Relaxed structures from a DFT study of interstitial C in Ga7AlAs8 (F-43m)

They can include metastable forms and reference structures, such as a clean host or a free molecule. Learned potentials proposed many of the starting structures, and made any amorphous part.

A periodic cell (Al4As32CGa28, charge +2), relaxed in r2SCAN with forces of up to 0.20 eV/Å left:
65
Lattice="0 11.3396 0 -11.3396 0 0 0 0 11.3396" pbc="T T T"
Ga -8.635 2.703 0.015
Ga -5.676 5.664 0.013
Ga -11.337 0.009 0.902
As -7.105 1.388 1.411
As -9.95 4.234 1.41
As -4.247 4.254 1.416
As -7.087 7.093 1.415
As -1.387 7.115 1.398
As -4.222 9.952 1.397
As -1.555 1.564 1.702
As -9.778 9.789 1.699
Ga -5.696 2.846 2.805
Ga -8.493 5.642 2.804
Ga -2.839 5.713 2.806
Ga -5.623 8.498 2.803
Ga -8.398 0.021 2.966
Ga -11.315 2.941 2.966
Ga -0.03 8.406 2.957
Ga -2.932 11.306 2.959
As -7.083 4.256 4.244
As -9.906 1.432 4.279
As -4.332 1.436 4.289
As -1.44 4.339 4.29
As -9.901 7.006 4.289
As -4.264 7.074 4.252
As -6.997 9.896 4.287
As -1.438 9.899 4.289
Ga -2.898 2.9 5.619
Ga -8.436 8.44 5.617
Al -0.001 11.336 5.63
Ga -8.489 2.85 5.666
Al -5.675 5.664 5.674
Ga -0.009 5.672 5.721
Ga -2.859 8.479 5.673
Ga -5.668 11.329 5.72
As -1.448 1.457 6.966
As -9.878 9.889 6.965
As -7.075 1.445 7.096
As -9.893 4.264 7.097
As -4.27 4.267 7.114
As -7.072 7.069 7.115
As -1.438 7.077 7.102
As -4.261 9.9 7.102
Ga -2.9 0.118 8.356
Ga -0.103 2.9 8.358
Ga -11.22 8.439 8.354
Ga -8.439 11.237 8.359
Ga -5.673 2.847 8.534
Ga -8.491 5.666 8.535
Ga -2.85 5.673 8.53
Ga -5.665 8.488 8.531
As -1.263 10.072 9.638
As -10.097 1.24 9.716
As -4.243 1.407 9.931
As -1.41 4.24 9.924
As -9.932 7.096 9.93
As -7.099 9.928 9.923
As -7.149 4.189 9.963
As -4.204 7.134 9.959
C -0.023 11.313 10.333
Ga -2.832 2.836 11.332
Al -0.003 5.667 11.333
Ga -8.506 8.508 11.331
Ga -2.704 8.633 11.313
Al -5.673 11.336 11.333

A periodic cell (Al4As32CGa28, charge +4), relaxed in r2SCAN with forces of up to 0.20 eV/Å left:
65
Lattice="0 11.3396 0 -11.3396 0 0 0 0 11.3396" pbc="T T T"
Ga -8.533 2.834 0.01
Al -11.322 5.683 0.005
Ga -2.832 8.471 0.011
Al -5.667 11.338 0.029
As -7.144 1.393 1.393
As -9.925 4.257 1.402
As -7.106 7.077 1.439
As -1.409 7.08 1.403
As -9.923 9.89 1.448
As -4.272 9.863 1.394
As -1.685 1.602 1.608
As -4.087 3.996 1.598
C -3.206 2.478 2.384
Ga -8.537 0.014 2.837
Ga -8.546 5.671 2.839
Ga -11.338 8.457 2.844
Ga -5.651 8.464 2.835
Ga -11.272 2.946 2.93
Ga -5.963 2.891 2.861
Ga -2.724 5.733 2.928
Ga -2.778 11.052 2.86
As -4.045 1.63 3.913
As -7.117 9.885 4.192
As -9.958 1.391 4.254
As -7.185 4.311 4.326
As -1.324 4.345 4.344
As -4.274 7.049 4.257
As -9.904 7.099 4.259
As -1.358 9.826 4.323
Ga -8.566 2.824 5.66
Ga -2.748 2.921 5.684
Al -5.685 5.673 5.695
Ga -2.839 8.441 5.661
Ga -8.508 8.498 5.688
Al -11.334 11.321 5.695
Ga -11.256 5.746 5.754
Ga -5.909 11.096 5.861
As -7.116 1.444 7.075
As -1.427 1.407 7.058
As -9.902 4.25 7.112
As -4.259 4.242 7.06
As -7.086 7.092 7.094
As -1.413 7.101 7.109
As -9.914 9.92 7.094
As -4.221 9.888 7.076
Ga -0.014 2.834 8.449
Ga -2.835 0.014 8.461
Ga -5.652 2.831 8.459
Ga -8.5 5.694 8.507
Ga -2.831 5.655 8.45
Ga -11.311 8.504 8.506
Ga -5.699 8.509 8.507
Ga -8.496 11.308 8.505
As -1.355 4.312 9.85
As -4.308 1.358 9.859
As -9.922 1.451 9.882
As -7.105 4.191 9.892
As -9.922 7.083 9.927
As -4.215 7.083 9.883
As -7.073 9.933 9.941
As -1.472 9.9 9.895
Ga -2.823 2.84 11.031
Ga -5.877 5.853 11.108
Ga -11.127 11.11 11.101
Ga -8.501 8.501 11.308

A periodic cell (Al4As32CGa28), relaxed in r2SCAN with forces of up to 0.17 eV/Å left:
65
Lattice="0 11.3396 0 -11.3396 0 0 0 0 11.3396" pbc="T T T"
Ga -0.152 0.004 0.1
Al -4.83 0.543 0.88
As -4.348 9.499 1.211
As -9.956 4.178 1.393
As -4.292 4.36 1.357
As -7.217 7.086 1.352
As -1.373 7.064 1.386
As -9.922 9.97 1.396
As -7.026 1.484 1.476
As -1.679 1.605 1.502
C -3.447 1.009 2.358
Ga -2.865 10.526 2.727
Ga -8.487 0.037 2.819
Ga -5.812 3.101 2.848
Ga -8.594 5.671 2.785
Ga -2.849 5.708 2.8
Ga -5.782 8.367 2.836
Ga -11.271 8.481 2.791
Ga -0.049 2.854 2.895
As -4.211 1.716 4.045
As -9.909 7.104 4.241
As -7.063 9.94 4.214
As -9.928 1.428 4.253
As -1.404 4.348 4.259
As -7.198 4.388 4.303
As -4.278 7.062 4.269
As -1.316 9.801 4.321
Ga -5.572 0.082 5.525
Ga -2.773 2.892 5.647
Al -11.334 0.041 5.683
Ga -8.507 2.843 5.68
Ga -11.323 5.726 5.682
Al -5.693 5.689 5.715
Ga -8.484 8.53 5.657
Ga -2.87 8.479 5.699
As -4.263 9.976 7.049
As -7.079 1.39 7.051
As -1.427 1.433 7.087
As -4.289 4.183 7.062
As -9.924 4.266 7.084
As -7.085 7.134 7.098
As -1.435 7.099 7.095
As -9.932 9.93 7.061
Ga -2.879 5.637 8.414
Ga -2.855 0.018 8.517
Ga -11.322 2.837 8.502
Ga -5.704 2.784 8.533
Ga -8.509 5.699 8.49
Ga -11.325 8.513 8.495
Ga -5.768 8.644 8.523
Ga -8.478 11.251 8.55
As -1.366 4.351 9.834
As -4.314 7.054 9.765
As -7.115 4.247 9.904
As -9.907 7.119 9.92
As -1.438 9.912 9.908
As -9.985 1.374 9.959
As -4.235 1.429 9.987
As -6.938 10.136 10.043
Ga -2.831 3.028 11.195
Ga -2.785 8.3 11.154
Ga -8.46 8.643 11.203
Ga -8.494 2.784 11.313
Al -11.29 5.669 11.316
Ga -5.723 5.737 11.285

A periodic cell (Al4As32CGa28, atomic moments summing to 1.1 μB), relaxed in r2SCAN with forces of up to 0.17 eV/Å left:
65
Lattice="0 11.3396 0 -11.3396 0 0 0 0 11.3396" pbc="T T T"
Al -5.674 0.045 0
Ga -2.85 8.521 0.006
Ga -8.501 8.569 0.033
Ga -0.034 11.33 0.081
As -7.088 1.491 1.381
As -1.426 1.483 1.436
As -9.922 4.291 1.403
As -4.25 4.304 1.406
As -7.087 7.107 1.406
As -1.423 7.105 1.418
As -9.925 9.938 1.444
As -4.254 9.963 1.412
Ga -8.494 0.039 2.773
Ga -2.836 0.044 2.83
Ga -11.335 2.905 2.849
Ga -5.661 2.882 2.814
Ga -8.515 5.71 2.824
Ga -5.659 8.519 2.815
Ga -0.01 8.529 2.826
Ga -2.8 5.688 2.873
As -9.951 1.378 4.19
As -4.24 1.472 4.244
As -7.083 4.292 4.241
As -9.897 7.171 4.216
As -1.429 9.947 4.238
As -7.055 9.988 4.202
As -1.326 4.337 4.348
As -4.256 7.107 4.252
Ga -8.33 2.616 5.483
Ga -8.475 8.59 5.618
Ga -5.598 11.325 5.65
Al -0.011 0.001 5.67
Ga -2.823 2.897 5.664
Al -5.672 5.701 5.675
Ga -2.854 8.547 5.659
Ga -11.268 5.892 5.771
As -7.035 7.204 7.036
As -7.005 1.341 7.071
As -1.484 1.384 7.065
As -4.259 4.29 7.085
C -9.989 5.291 7.125
As -1.464 7.202 7.11
As -9.926 9.946 7.08
As -4.241 9.934 7.086
As -9.655 3.49 7.298
Ga -8.65 6.01 8.39
Ga -8.508 0.004 8.506
Ga -2.905 0.042 8.521
Ga -5.723 2.9 8.484
Ga -2.833 5.713 8.487
Ga -5.651 8.552 8.51
Ga -0.046 8.602 8.532
Ga -0.132 2.627 8.642
As -7.222 4.365 9.789
As -4.293 1.493 9.926
As -1.4 4.288 9.9
As -4.26 7.105 9.92
As -7.076 9.952 9.932
As -9.942 1.333 10.017
As -9.973 7.233 9.991
As -1.471 9.998 9.953
Ga -8.517 2.895 11.285
Ga -2.838 2.889 11.331
Al -11.334 5.708 11.335
Ga -5.723 5.674 11.284

A periodic cell (Al4As32CGa28, charge +1, atomic moments summing to 0.6 μB), relaxed in r2SCAN with forces of up to 0.14 eV/Å left:
65
Lattice="0 11.3396 0 -11.3396 0 0 0 0 11.3396" pbc="T T T"
Ga -2.832 8.502 0.004
Ga -0.001 11.337 0.003
As -4.152 4.262 1.316
As -7.072 7.185 1.316
As -7.122 1.348 1.361
As -1.402 1.411 1.429
As -9.988 4.216 1.359
As -1.441 7.085 1.442
As -9.927 9.937 1.431
As -4.25 9.893 1.441
Ga -5.439 2.6 2.538
Ga -8.734 5.898 2.539
Ga -0.023 8.522 2.835
Ga -2.815 11.312 2.833
Ga -8.512 0 2.875
Ga -11.338 2.825 2.872
Ga -2.858 5.676 2.874
Ga -5.66 8.478 2.875
As -6.765 4.572 3.42
As -4.238 1.399 4.255
As -9.847 1.492 4.292
As -1.423 4.251 4.259
As -4.379 6.956 4.333
As -9.935 7.097 4.255
As -7.084 9.914 4.261
As -1.421 9.916 4.273
C -7.107 4.229 5.155
Al -11.311 0.024 5.657
Ga -2.825 2.839 5.677
Ga -0.007 5.66 5.673
Ga -8.497 8.511 5.677
Ga -2.881 8.456 5.654
Ga -5.676 11.331 5.675
Ga -8.429 2.908 5.79
Al -5.806 5.53 5.907
As -7.056 1.392 7.133
As -1.414 1.404 7.075
As -9.946 4.282 7.132
As -1.421 7.089 7.074
As -9.933 9.921 7.077
As -4.246 9.918 7.074
As -4.222 4.198 7.159
As -7.137 7.114 7.159
Ga -0.005 2.818 8.492
Ga -2.82 5.672 8.499
Ga -5.665 8.519 8.499
Ga -0.01 8.509 8.496
Ga -8.521 11.334 8.492
Ga -2.826 11.327 8.497
Ga -5.638 2.784 8.561
Ga -8.548 5.694 8.56
As -9.93 1.409 9.916
As -7.088 4.245 9.912
As -1.399 4.257 9.891
As -4.241 7.098 9.906
As -7.083 9.938 9.889
As -1.418 9.918 9.926
As -4.233 1.362 9.957
As -9.968 7.103 9.952
Ga -8.502 2.833 11.302
Ga -2.761 2.794 11.276
Ga -5.665 5.672 11.288
Al -0.058 5.68 11.334
Ga -8.543 8.576 11.278
Al -5.661 11.275 11.337

A periodic cell (Al4As32CGa28, charge +3, atomic moments summing to 0.5 μB), relaxed in r2SCAN:
65
Lattice="0 11.3396 0 -11.3396 0 0 0 0 11.3396" pbc="T T T"
Al -5.66 0.005 0.026
Al -11.323 5.683 0.008
As -7.14 1.398 1.393
As -9.931 4.252 1.407
As -7.094 7.064 1.423
As -1.415 7.076 1.406
As -9.942 9.912 1.423
As -4.269 9.864 1.393
As -1.646 1.544 1.59
As -4.123 4.02 1.59
C -3.206 2.459 2.411
Ga -8.54 0.001 2.827
Ga -8.538 5.674 2.834
Ga -11.332 8.468 2.834
Ga -5.665 8.463 2.829
Ga -11.292 2.917 2.916
Ga -5.947 2.889 2.868
Ga -2.748 5.713 2.914
Ga -2.779 11.06 2.867
As -4.098 1.569 3.989
As -7.112 9.893 4.19
As -9.949 1.39 4.253
As -7.179 4.312 4.326
As -1.333 4.334 4.326
As -9.904 7.103 4.251
As -4.274 7.055 4.253
As -1.355 9.829 4.325
Ga -8.559 2.823 5.669
Ga -2.76 2.907 5.671
Ga -11.269 5.737 5.732
Al -5.678 5.674 5.697
Ga -2.842 8.448 5.669
Ga -8.499 8.507 5.681
Ga -5.76 11.244 5.67
Al -11.332 11.33 5.697
As -7.096 1.426 7.046
As -4.239 9.909 7.047
As -1.422 1.415 7.068
As -4.252 4.244 7.066
As -9.906 4.255 7.107
As -7.084 7.096 7.093
As -1.411 7.099 7.106
As -9.91 9.922 7.093
Ga -5.668 2.829 8.448
Ga -11.336 2.832 8.466
Ga -8.494 5.691 8.507
Ga -2.833 5.668 8.464
Ga -11.315 8.511 8.506
Ga -5.688 8.513 8.502
Ga -8.494 11.319 8.502
Ga -2.837 11.337 8.45
As -9.94 1.429 9.907
As -4.301 1.365 9.851
As -7.102 4.196 9.892
As -1.36 4.305 9.86
As -9.923 7.084 9.922
As -4.237 7.063 9.904
As -7.07 9.937 9.937
As -1.47 9.902 9.893
Ga -2.826 2.841 11.061
Ga -5.766 5.704 11.236
Ga -11.303 11.24 11.236
Ga -8.537 2.835 11.336
Ga -8.502 8.504 11.305
Ga -2.833 8.466 11.334

A periodic cell (Al4As32CGa28, charge -2), relaxed in r2SCAN with forces of up to 0.25 eV/Å left:
65
Lattice="0 11.3396 0 -11.3396 0 0 0 0 11.3396" pbc="T T T"
Ga -8.515 2.861 0.042
Ga -2.859 8.447 0.003
Ga -11.335 11.321 0
Ga -5.721 5.591 0.122
Al -0.011 5.652 0.07
Ga -8.492 8.478 0.084
As -4.099 4.118 1.248
As -7.131 1.274 1.322
As -1.412 1.378 1.411
As -9.954 9.915 1.439
As -4.276 9.864 1.423
As -9.893 4.276 1.522
As -1.483 7.04 1.472
As -7.186 6.973 1.566
Ga -5.449 2.464 2.558
Ga -0.017 2.82 2.837
Ga -0.068 8.511 2.839
Ga -2.811 11.252 2.83
Ga -2.974 5.607 2.886
Ga -5.695 8.443 2.869
Ga -8.549 11.338 2.872
Ga -8.603 5.598 3.241
As -6.07 4.498 3.393
As -4.201 1.282 4.245
As -9.873 1.506 4.285
As -1.451 4.25 4.266
As -10.059 7.19 4.34
As -7.129 9.904 4.267
As -1.396 9.932 4.274
As -4.353 7.046 4.369
C -7.564 4.691 4.68
Ga -2.921 2.861 5.646
Ga -8.44 3.166 5.558
Al -6.034 5.555 5.622
Ga -5.727 0 5.681
Al -11.334 0.066 5.661
Ga -0.09 5.709 5.732
Ga -2.904 8.541 5.656
Ga -8.575 8.553 5.735
As -7.129 1.515 7.013
As -4.38 4.282 7.03
As -1.462 1.441 7.073
As -9.971 4.298 7.108
As -7.151 7.129 7.139
As -1.51 7.125 7.13
As -4.3 9.933 7.109
As -9.976 9.986 7.133
Ga -8.505 0.066 8.493
Ga -5.681 2.825 8.502
Ga 0 2.843 8.465
Ga -2.938 5.662 8.502
Ga -5.713 8.498 8.532
Ga -0.031 8.506 8.532
Ga -2.855 11.331 8.492
Ga -8.571 5.712 8.553
As -9.943 1.448 9.937
As -4.257 1.395 9.915
As -7.114 4.253 9.933
As -1.372 4.284 9.859
As -7.124 9.911 9.908
As -1.454 9.915 9.944
As -4.34 7.049 9.973
As -9.972 7.11 9.997
Ga -2.701 2.783 11.21
Al -5.666 11.258 11.296

A periodic cell (Al4As32CGa28, charge +2), relaxed in r2SCAN with forces of up to 0.13 eV/Å left:
65
Lattice="0 11.3396 0 -11.3396 0 0 0 0 11.3396" pbc="T T T"
Ga -2.79 2.782 0.012
Ga -8.528 8.52 0.014
As -7.205 1.325 1.394
As -1.395 1.342 1.427
As -10.003 4.122 1.397
As -4.3 4.188 1.367
As -7.125 7.012 1.37
As -1.471 7.024 1.355
As -9.976 9.921 1.422
As -4.299 9.852 1.354
Ga -5.711 2.703 2.74
Ga -8.622 5.615 2.742
Ga -2.846 5.59 2.771
Ga -5.738 8.483 2.771
Ga -0.066 8.452 2.76
Ga -2.872 11.26 2.76
Ga -8.773 0.123 2.935
Ga -11.205 2.554 2.937
C -10.013 1.316 4.122
As -4.276 1.354 4.178
As -7.177 4.148 4.164
As -1.403 4.124 4.162
As -9.973 7.049 4.18
As -4.257 7.072 4.168
As -7.203 9.925 4.167
As -1.399 9.926 4.181
As -8.899 2.427 5.263
Al -11.19 0.135 5.365
Ga -0.062 5.623 5.54
Ga -5.698 11.266 5.544
Ga -2.844 2.76 5.592
Al -5.65 5.67 5.559
Ga -8.566 8.48 5.594
Ga -2.824 8.501 5.606
As -1.392 1.335 6.946
As -9.989 9.934 6.947
As -7.142 1.338 7.033
Ga -7.288 4.037 7.045
As -9.987 4.175 7.024
As -4.289 4.175 7.015
As -7.14 7.039 7.013
As -1.447 7.02 7.014
As -4.3 9.879 7.016
Ga -2.871 5.626 8.447
Ga -0.056 8.498 8.403
Ga -2.822 11.267 8.407
Ga -0.07 2.706 8.46
Ga -5.689 8.453 8.451
Ga -8.619 11.259 8.461
Ga -5.534 2.669 8.581
Ga -8.642 5.798 8.579
As -1.445 4.2 9.845
As -7.125 9.878 9.843
As -9.992 1.335 9.886
As -7.148 4.179 9.851
As -4.288 7.029 9.855
As -1.462 9.857 9.857
As -4.175 1.28 9.976
As -10.04 7.148 9.975
Ga -8.576 2.754 11.292
Ga -5.686 5.627 11.276
Al -0.062 5.58 11.323
Ga -2.878 8.443 11.278
Al -5.745 11.26 11.323
Ga -0.066 11.255 11.299

A periodic cell (Al4As32CGa28, charge +2), relaxed in r2SCAN with forces of up to 0.24 eV/Å left:
65
Lattice="0 11.3396 0 -11.3396 0 0 0 0 11.3396" pbc="T T T"
Ga -11.337 -0.001 0.007
Ga -2.829 8.505 0.004
As -10.001 4.225 1.349
As -7.113 1.336 1.35
As -1.388 1.412 1.449
As -4.189 4.299 1.357
As -7.038 7.147 1.357
As -1.442 7.091 1.444
As -9.925 9.948 1.449
As -4.244 9.894 1.443
Ga -5.329 2.493 2.511
Ga -8.843 6.005 2.512
Ga -0.042 8.544 2.837
Ga -2.793 11.295 2.836
Ga -8.507 0.006 2.885
Ga -11.329 2.83 2.886
Ga -2.845 5.694 2.894
Ga -5.641 8.492 2.894
As -7.148 4.19 3.272
As -4.199 1.36 4.289
As -9.839 1.497 4.31
As -1.421 4.251 4.262
As -4.34 6.997 4.335
As -9.978 7.138 4.288
As -7.088 9.912 4.262
As -1.418 9.92 4.291
C -7.063 4.275 5.03
Al -11.311 0.027 5.677
Ga -2.81 2.841 5.688
Ga -0.025 5.659 5.679
Ga -8.498 8.523 5.689
Ga -2.865 8.471 5.68
Ga -5.677 11.309 5.677
Ga -8.416 2.917 5.809
Al -5.77 5.565 5.827
As -7.027 1.398 7.136
As -1.41 1.411 7.092
As -4.228 4.22 7.122
As -9.935 4.306 7.136
As -7.114 7.108 7.122
As -1.415 7.09 7.091
As -9.925 9.929 7.091
As -4.247 9.921 7.092
Ga -8.52 0 8.502
Ga -5.615 2.813 8.548
Ga 0 2.817 8.501
Ga -8.521 5.722 8.546
Ga -2.834 5.678 8.494
Ga -5.659 8.504 8.495
Ga -0.002 8.515 8.506
Ga -2.82 11.331 8.508
As -9.929 1.41 9.923
As -7.088 4.25 9.901
As -1.417 4.265 9.893
As -4.24 7.097 9.914
As -7.071 9.923 9.893
As -1.411 9.921 9.934
As -4.229 1.383 9.957
As -9.951 7.108 9.957
Ga -8.497 2.84 11.293
Ga -2.762 2.796 11.307
Ga -5.671 5.665 11.273
Al -0.071 5.696 11.318
Ga -8.538 8.577 11.306
Al -5.641 11.266 11.32

A periodic cell (Al4As32CGa28, charge +1, atomic moments summing to 0.5 μB), relaxed in r2SCAN with forces of up to 0.12 eV/Å left:
65
Lattice="0 11.3396 0 -11.3396 0 0 0 0 11.3396" pbc="T T T"
Ga -8.361 2.673 0.025
Ga -2.84 2.821 0.008
Al -0.007 5.647 0.005
Ga -5.674 5.655 0.003
Ga -8.506 8.494 0.005
Ga -2.974 8.633 0.02
Ga -0.008 11.326 0.004
C -5.696 11.291 1.04
As -1.429 1.403 1.419
As -9.868 4.173 1.377
As -4.262 4.231 1.419
As -7.087 7.083 1.417
As -1.48 7.126 1.379
As -9.921 9.909 1.416
As -6.942 1.244 1.699
As -4.402 10.049 1.696
Ga -11.331 2.83 2.816
Ga -8.513 5.637 2.803
Ga -2.831 5.666 2.813
Ga -0.009 8.469 2.807
Ga -2.79 0.064 2.951
Ga -5.597 2.867 2.95
Ga -5.75 8.434 2.952
Ga -8.568 11.242 2.953
As -1.409 4.253 4.23
As -9.943 7.04 4.223
As -1.406 9.884 4.242
As -9.946 1.41 4.256
As -7.103 4.252 4.25
As -4.246 7.051 4.255
As -4.211 1.449 4.36
As -7.137 9.86 4.354
Al -5.679 5.65 5.636
Al -0.014 11.315 5.632
Ga -8.52 2.83 5.654
Ga -2.776 2.872 5.722
Ga -0.007 5.652 5.671
Ga -8.571 8.429 5.704
Ga -2.83 8.476 5.654
Ga -5.675 11.325 5.675
As -10.014 9.871 7.05
As -7.104 1.414 7.056
As -1.331 1.432 7.065
As -9.924 4.239 7.091
As -4.222 4.321 7.053
As -7.13 6.985 7.051
As -1.423 7.072 7.091
As -4.249 9.89 7.056
Ga -5.672 2.906 8.379
Ga -5.672 8.392 8.375
Ga -8.602 11.323 8.372
Ga -2.759 11.322 8.38
Ga -11.3 2.832 8.544
Ga -8.518 5.619 8.544
Ga -2.831 5.689 8.538
Ga -0.037 8.478 8.541
As -4.127 1.535 9.676
As -7.229 9.767 9.655
As -9.889 1.365 9.935
As -7.059 4.2 9.933
As -1.421 4.239 9.93
As -9.933 7.065 9.936
As -4.287 7.105 9.935
As -1.456 9.939 9.929
Al -5.689 11.324 10.511

A periodic cell (Al4As32CGa28, charge +1, atomic moments summing to 0.5 μB), relaxed in r2SCAN with forces of up to 0.30 eV/Å left:
65
Lattice="0 11.3396 0 -11.3396 0 0 0 0 11.3396" pbc="T T T"
C -8.567 1.766 0.025
Ga -5.593 5.762 0.001
Ga -0.071 11.201 0.073
As -7.263 1.113 1.268
As -1.422 1.396 1.41
As -4.3 4.209 1.382
As -7.078 7.096 1.426
As -1.508 7.088 1.436
As -4.252 9.91 1.421
As -10.063 4.502 1.55
As -9.979 9.796 1.453
Ga -5.818 2.77 2.683
Ga -11.336 2.797 2.82
Ga -2.888 5.615 2.834
Ga -5.664 8.499 2.842
Ga -2.853 11.337 2.837
Ga -8.502 5.776 2.921
Ga -0.071 8.438 2.882
Ga -8.607 11.204 2.89
As -4.314 1.424 4.194
As -7.123 4.209 4.202
As -1.427 4.223 4.237
As -9.942 1.386 4.253
As -9.961 7.096 4.327
As -4.27 7.054 4.253
As -7.088 9.908 4.259
As -1.449 9.919 4.263
Al -5.682 5.607 5.627
Ga -8.513 2.807 5.658
Ga -2.843 2.82 5.666
Ga -0.021 5.611 5.693
Ga -8.518 8.522 5.665
Ga -2.848 8.477 5.664
Ga -5.671 11.337 5.656
Al -0.034 11.334 5.679
As -7.074 7.088 6.995
As -7.101 1.394 7.087
As -1.379 1.424 7.139
As -9.91 4.212 7.107
As -4.266 4.228 7.083
As -1.424 7.06 7.082
As -9.947 9.907 7.064
As -4.248 9.922 7.066
Ga -8.533 5.768 8.402
Ga -5.627 8.433 8.439
Ga -8.437 11.2 8.448
Ga -5.672 2.79 8.499
Ga -2.807 5.613 8.493
Ga -0.015 8.495 8.489
Ga -2.839 11.337 8.493
Ga -11.214 2.782 8.63
As -6.956 4.486 9.764
As -4.275 1.384 9.929
As -1.393 4.212 9.943
As -9.951 7.084 9.906
As -4.184 7.091 9.889
As -7.056 9.79 9.869
As -1.441 9.9 9.901
As -9.8 1.111 10.058
Ga -2.845 2.806 11.328
Ga -8.509 3.667 11.323
Al -0.098 5.757 11.328
Ga -8.515 8.466 11.331
Ga -2.845 8.519 11.338
Al -5.648 11.199 11.255

A periodic cell (Al4As32CGa28, atomic moments summing to 1.1 μB), relaxed in r2SCAN with forces of up to 0.14 eV/Å left:
65
Lattice="0 11.3396 0 -11.3396 0 0 0 0 11.3396" pbc="T T T"
Ga -11.329 0.003 0.011
Ga -2.83 2.84 0.006
Ga -8.421 2.854 0.026
Ga -2.847 8.433 0.018
As -7.067 1.416 1.42
As -1.409 1.426 1.408
As -9.875 4.299 1.364
As -4.255 4.265 1.409
As -7.084 7.093 1.396
As -1.41 7.065 1.414
As -9.902 9.915 1.407
As -4.283 9.891 1.362
Ga -8.482 0.002 2.815
Ga -5.682 2.842 2.808
Ga -11.29 2.88 2.767
Ga -8.491 5.688 2.834
Ga -2.837 5.686 2.82
Ga -11.334 8.479 2.791
Ga -5.673 8.501 2.829
Ga -2.866 11.312 2.762
As -1.447 9.87 4.14
As -4.296 1.393 4.154
As -9.88 1.454 4.174
As -7.077 4.258 4.24
As -1.375 4.298 4.172
As -9.918 7.099 4.243
As -4.256 7.084 4.247
As -7.083 9.925 4.245
Al -0.149 0.122 5.415
Ga -2.764 2.758 5.446
Ga -5.666 0.019 5.646
Ga -8.493 2.832 5.645
Ga 0 5.682 5.648
Ga -2.819 8.507 5.639
Al -5.636 5.639 5.663
Ga -8.545 8.558 5.67
C -1.487 1.395 6.024
As -4.159 4.168 7.001
As -7.076 7.102 7.046
As -10.044 10.046 6.989
As -7.085 1.423 7.071
As -9.899 4.273 7.064
As -1.409 7.098 7.067
As -4.232 9.941 7.066
As -1.15 1.22 7.828
Ga -2.833 5.657 8.444
Ga -8.553 0.021 8.451
Ga -5.639 2.846 8.453
Ga -8.482 5.702 8.482
Ga -5.666 8.512 8.47
Ga 0 8.556 8.461
Ga -11.152 3.021 8.727
Ga -2.956 11.207 8.716
As -7.06 4.262 9.883
As -9.924 7.117 9.877
As -4.251 7.072 9.879
As -7.111 9.934 9.859
As -9.832 1.435 10.008
As -4.312 1.438 9.972
As -1.435 4.324 9.965
As -1.418 9.842 10.012
Al -11.321 5.719 11.33
Ga -5.662 5.676 11.315
Ga -8.496 8.511 11.303
Al -5.72 11.322 11.327

A periodic cell (Al4As32CGa28), relaxed in r2SCAN with forces of up to 0.32 eV/Å left:
65
Lattice="0 11.3396 0 -11.3396 0 0 0 0 11.3396" pbc="T T T"
Al -11.307 5.758 0.042
Ga -8.354 2.899 0.11
As -4.276 9.926 1.327
As -1.411 1.433 1.368
As -4.271 4.244 1.387
As -9.905 4.277 1.412
As -7.095 7.091 1.374
As -1.417 7.119 1.415
As -9.925 9.928 1.357
As -7.024 1.398 1.45
Ga -2.869 11.335 2.735
Ga -8.555 0.005 2.822
Ga -11.332 2.847 2.815
Ga -5.664 2.843 2.846
Ga -2.832 5.633 2.811
Ga -8.495 5.683 2.83
Ga -11.314 8.498 2.787
Ga -5.672 8.506 2.772
As -1.475 9.858 4.104
As -4.253 1.4 4.19
As -4.293 7.038 4.189
As -9.923 7.083 4.235
As -7.121 9.897 4.189
As -10.026 1.373 4.268
As -7.123 4.229 4.254
As -1.441 4.186 4.271
Ga -5.711 -0.001 5.564
Al -0.329 0.008 5.595
Al -5.652 5.612 5.645
Ga -0.019 5.651 5.634
Ga -2.843 8.451 5.552
Ga -2.767 2.597 5.719
Ga -8.56 2.785 5.654
Ga -8.521 8.502 5.656
C -1.733 1.097 6.546
As -4.291 9.877 6.947
As -7.074 1.426 7.044
As -4.168 4.2 7.029
As -7.056 7.082 7.042
As -1.402 7.117 7.03
As -9.982 9.993 6.957
As -9.927 4.267 7.092
As -0.533 1.133 8
Ga -2.894 0.067 8.215
Ga -8.549 0.043 8.429
Ga -2.838 5.721 8.429
Ga -11.306 8.559 8.432
Ga -5.665 2.885 8.453
Ga -8.486 5.706 8.487
Ga -5.676 8.525 8.475
Ga -11.168 3.191 8.929
As -4.221 1.436 9.806
As -7.11 9.957 9.841
As -1.416 10.008 9.806
As -7.058 4.29 9.903
As -9.929 7.121 9.881
As -4.24 7.123 9.871
As -1.496 4.447 10.044
As -9.728 1.501 10.055
Al -5.665 0.017 11.249
Ga -11.312 0.051 11.284
Ga -2.844 2.833 11.305
Ga -5.641 5.707 11.305
Ga -8.489 8.526 11.283
Ga -2.808 8.55 11.276
